Cu replacing Ga, plus added H, near the interface of an amorphous SiO2 layer on amorphous InGaZnO4, in the amorphous InGaZnO4, 2.8 Å away from interface 1
functional: r²SCAN
remark: one site in one model; one charge is only metastable; the glass itself may hold the carrier; involves a charge at which the stack's own anions bond to each other; a broken-symmetry spin state; not checked against measurements
+3/+2 trap level above the valence band edge of amorphous InGaZnO4: -0.30 eV

V_O + NH complex near the a-Al2O3/a-InGaZnO4 interface, in the amorphous InGaZnO4, 1.5 Å away from interface 1
functional: HSE
remark: one site in one model; the glass itself may hold the carrier; the passivant doesn't stay bonded at the defect; includes a wider rearrangement of the stack; an unsure charge correction; this method missed its lab check
+5/+2 trap level above the valence band edge of amorphous InGaZnO4: 1.75 eV

an O vacancy with added H and F near the interface of amorphous HfO2 on amorphous InGaZnO4, 0.0 Å into the amorphous HfO2 from interface 1
functional: HSE
remark: one site in one model; one charge is only metastable; this method missed its lab check
+2/0 trap level above the valence band edge of amorphous InGaZnO4: 4.10 eV